{"formula": "Dy(NO3)3", "sg": "P21/c", "xc": "r2SCAN+rVV10", "elastic stiffness constant C46 [GPa]": -0.5}